First-principles data

Heusler TiRu2Al; AM05 (remark: doubtful: it includes the strain energy of another functional's geometry); heat of formation: -0.71 eV/atom